DFT results

compound  space group  case  theory  remark  highest zone-center phonon frequency [cm⁻¹]
PbBr₃  C2/m  +2.25% [100]/[010] shear strain  rev-vdW-DF2  without LO-TO splitting  214
SnIn₂Se₄  R3̄m  -  rVV10  without LO-TO splitting  180
NbW3Mo2C3  P3m1  -  PET-MAD-S 1.6 (machine-learned potential)  without LO-TO splitting  618
SrPbCu₂As₂  P3̄m1  -  r²SCAN  without LO-TO splitting  199